DFT results

## reactant complex of the gas-phase reaction MoF6 + cyclo[NHSiH2NHSiH2] → Mo(cyclo[NSiH2NHSiH2])F5 + HF, singlet; second reactant: a molecular model of a silazane ring of two Si; surface modeled: silicon nitride
ωB97X-D3(BJ) results
d(H–F) for the bond formed by the reaction: 2.12 Å
H-F Mayer bond order (bond formed by the reaction): 0.00

## gas-phase reaction HF + Si(OH)(OSiH3)3 → H2O + SiF(OSiH3)3, second reactant: a molecular model of a lone silanol; surface modeled: silica
ωB97X-D3(BJ) results
H–F interatomic distance for the bond that reacts in the first reactant: 0.93 Å
Mayer bond order of the reacting H-F bond in the first reactant: 0.97
separation between the Si and O atoms of the second reactant's reacting bond: 1.63 Å
BO_Mayer(Si–O) of the reacting bond in reactant 2: 1.34
Hirshfeld charge of the reacting Si atom in the second reactant: 0.61 e